Calculated properties

* the gas-phase ion-pair formation e⁻ + TiCl3(dmae) → TiCl3⁻ + dmae⁺ (rearranged) + e⁻, dmae: 2-dimethylaminoethoxo: PBE0-D3(BJ)//ωB97X-D3(BJ) (remark: not checked against measurements) thermochemical threshold energy at 0 K 7.04 eV
* gas-phase dissociative electron attachment e⁻ + TaCl3(OMe) → TaCl2(OMe) + Cl⁻: CCSD(T)//ωB97X-D3(BJ) (remark: not checked against measurements) thermochemical threshold energy at 0 K 0.65 eV
* the gas-phase ion-pair formation e⁻ + FeI2(CO)2 → FeI2(CO)⁻ + CO⁺ + e⁻: CCSD(T)//ωB97X-D3(BJ) (remark: not checked against measurements; a ground state's spin is unsure) thermochemical threshold energy at 0 K 11.79 eV
* gas-phase dissociative electron attachment e⁻ + Htriaz → (CH3)2CHNHNNC(CH3)2⁻ + H, parent molecule: 1,3-diisopropyltriazene: CCSD(T)//ωB97X-D3(BJ) (remark: not checked against measurements) thermochemical threshold energy at 0 K 2.68 eV
* hmds⁻ formation by dissociative electron attachment to gas-phase GaCl2(hmds), with neutral GaCl2 as co-fragment, hmds: bis(trimethylsilyl)amido: B2GP-PLYP-D3(BJ)//ωB97X-D3(BJ) (remark: not checked against measurements) thermochemical threshold energy at 0 K 1.50 eV
* ligand-cation channel of electron-impact ionization of PdF(acac) vapor, giving rearranged acac⁺, neutral PdF and 2 e⁻, acac: acetylacetonato: B2GP-PLYP-D3(BJ)//ωB97X-D3(BJ) (remark: not checked against measurements) thermochemical threshold energy at 0 K 11.17 eV
* gas-phase dissociative ionization e⁻ + CoCp(chd) → CoCp⁺ + chd + 2 e⁻, chd: 1,3-cyclohexadiene: B2GP-PLYP-D3(BJ)//ωB97X-D3(BJ) (remark: not checked against measurements; the double hybrid and the other functionals disagree) thermochemical threshold energy at 0 K 10.57 eV
* gas-phase dissociative ionization e⁻ + PMe2(OiPr) → PMe2⁺ + OiPr + 2 e⁻: B2GP-PLYP-D3(BJ)//ωB97X-D3(BJ) (remark: not checked against measurements) thermochemical threshold energy at 0 K 11.58 eV
* gas-phase electron-impact dissociative ionization e + Cr(CO)5(PF3) → Cr(CO)4(PF3)⁺ + CO + 2e: r2SCAN-D4//ωB97X-D3(BJ) (remark: not checked against measurements; the double hybrid and the other functionals disagree; a ground state's spin is unsure) thermochemical threshold energy at 0 K 10.31 eV
* the gas-phase dissociative ionization e⁻ + Sb(OH)(OiPr)2 → Sb(OiPr)2⁺ + OH + 2 e⁻: B2GP-PLYP-D3(BJ)//ωB97X-D3(BJ) (remark: not checked against measurements) thermochemical threshold energy at 0 K 10.41 eV
* gas-phase dissociative electron attachment e⁻ + TiCl4(NCMe) → TiCl3(NCMe)⁻ (rearranged) + Cl, NCMe: acetonitrile: CCSD(T)//ωB97X-D3(BJ) (remark: not checked against measurements; some of this molecule's thresholds have a large triples correction) thermochemical threshold energy at 0 K 0.72 eV
* the gas-phase ion-pair formation e⁻ + Sb(NCO)3 → Sb(NCO)2⁺ + NCO⁻ + e⁻: CCSD(T)//ωB97X-D3(BJ) (remark: not checked against measurements) thermochemical threshold energy at 0 K 7.84 eV
* gas-phase dissociative ionization e⁻ + La(NEtMe)2(OH) → La(NEtMe)(OH) + NEtMe⁺ (rearranged) + 2 e⁻: r2SCAN-D4//ωB97X-D3(BJ) (remark: not checked against measurements) thermochemical threshold energy at 0 K 8.47 eV
* the gas-phase ion-pair formation e⁻ + NbCl5(C2H4) → NbCl5⁻ + C2H4⁺ + e⁻: ωB97M-V//ωB97X-D3(BJ) (remark: not checked against measurements) thermochemical threshold energy at 0 K 7.07 eV
* gas-phase ion-pair formation e⁻ + Ir(NMe2)2 → Ir(NMe2)⁻ + NMe2⁺ (rearranged) + e⁻: CCSD(T)//ωB97X-D3(BJ) (remark: not checked against measurements) thermochemical threshold energy at 0 K 8.31 eV
* gas-phase ion-pair formation e⁻ + SiF(NMe2)3 → SiF(NMe2)2⁻ + NMe2⁺ (rearranged) + e⁻: ωB97M-V//ωB97X-D3(BJ) (remark: not checked against measurements) thermochemical threshold energy at 0 K 8.75 eV
* gas-phase dissociative electron attachment e⁻ + CoCl2(NHMe2) → CoCl(NHMe2) + Cl⁻: CCSD(T)//ωB97X-D3(BJ) (remark: not checked against measurements) thermochemical threshold energy at 0 K 0.26 eV
* electron attachment to an isolated Fe(CO)4(PF3) molecule with dissociation into neutral Fe(CO)4 and the PF3⁻ anion: ωB97M-V//ωB97X-D3(BJ) (remark: not checked against measurements; the double hybrid and the other functionals disagree; a ground state's spin is unsure) thermochemical threshold energy at 0 K 1.77 eV
* gas-phase ion-pair formation e⁻ + TeH(hmds) → TeH⁻ + hmds⁺ (rearranged) + e⁻, hmds: bis(trimethylsilyl)amido: B2GP-PLYP-D3(BJ)//ωB97X-D3(BJ) (remark: not checked against measurements) thermochemical threshold energy at 0 K 6.00 eV
* gas-phase electron-impact dissociative ionization e + TeH(NiPr2) → TeH⁺ + NiPr2 + 2e: PBE0-D3(BJ)//ωB97X-D3(BJ) (remark: not checked against measurements) thermochemical threshold energy at 0 K 10.62 eV
* gas-phase ion-pair formation e⁻ + CoCp(C2Me2)(CO) → CoCp(C2Me2)⁻ + CO⁺ + e⁻, C2Me2: 2-butyne: r2SCAN-D4//ωB97X-D3(BJ) (remark: not checked against measurements; the double hybrid and the other functionals disagree) thermochemical threshold energy at 0 K 14.39 eV
* gas-phase dissociative ionization e⁻ + B(NMe2) → B + NMe2⁺ (rearranged) + 2 e⁻: B2GP-PLYP-D3(BJ)//ωB97X-D3(BJ) (remark: not checked against measurements) thermochemical threshold energy at 0 K 10.87 eV
* the gas-phase dissociative ionization e⁻ + SnH(NMe2) → SnH + NMe2⁺ (rearranged) + 2 e⁻: CCSD(T)//ωB97X-D3(BJ) (remark: not checked against measurements) thermochemical threshold energy at 0 K 8.52 eV
* gas-phase dissociative electron attachment e⁻ + Hf(OMe)3(OSiMe3) → Hf(OMe)2(OSiMe3)⁻ + OCH3: PBE0-D3(BJ)//ωB97X-D3(BJ) (remark: not checked against measurements) thermochemical threshold energy at 0 K 4.56 eV
* gas-phase dissociative electron attachment e⁻ + GaMe2(iPr-amd) → GaMe(iPr-amd) + CH3⁻, iPr-amd: N,N'-diisopropylacetamidinato: r2SCAN-D4//ωB97X-D3(BJ) (remark: not checked against measurements) thermochemical threshold energy at 0 K 3.19 eV
* gas-phase dissociative electron attachment e⁻ + SnCl3(OMe) → SnCl2(OMe) + Cl⁻: CCSD(T)//ωB97X-D3(BJ) (remark: not checked against measurements) thermochemical threshold energy at 0 K 0.11 eV
* dissociative electron ionization of gas-phase AlBr3(thf) in which the charge goes to the released oxolane, with neutral AlBr3 and 2 outgoing electrons, thf: tetrahydrofuran: CCSD(T)//ωB97X-D3(BJ) (remark: not checked against measurements) thermochemical threshold energy at 0 K 11.00 eV
* gas-phase dissociative electron attachment e⁻ + MoCl3(NCMe) → MoCl2(NCMe) + Cl⁻, NCMe: acetonitrile: CCSD(T)//ωB97X-D3(BJ) (remark: not checked against measurements) thermochemical threshold energy at 0 K -0.56 eV
* gas-phase dissociative electron attachment e⁻ + SbH(tBu)2 → SbH(tBu) + tBu⁻: CCSD(T)//ωB97X-D3(BJ) (remark: not checked against measurements) thermochemical threshold energy at 0 K 2.09 eV
* the gas-phase dissociative ionization e⁻ + GeCl3(OMe) → GeCl2(OMe) + Cl⁺ + 2 e⁻: CCSD(T)//ωB97X-D3(BJ) (remark: not checked against measurements) thermochemical threshold energy at 0 K 16.85 eV
* gas-phase dissociative electron attachment e⁻ + AsMe2(NiPr2) → AsMe2 + NiPr2⁻: B2GP-PLYP-D3(BJ)//ωB97X-D3(BJ) (remark: not checked against measurements) thermochemical threshold energy at 0 K 1.64 eV
* gas-phase dissociative ionization e⁻ + InCl2(hfac) → InCl(hfac)⁺ + Cl + 2 e⁻, hfac: hexafluoroacetylacetonato: PBE0-D3(BJ)//ωB97X-D3(BJ) (remark: not checked against measurements) thermochemical threshold energy at 0 K 11.50 eV